gaseous TiF4(OMe2), name: (dimethyl ether)tetrafluorotitanium | ωB97X-D3(BJ) | largest F-Ti-O angle: 180 degrees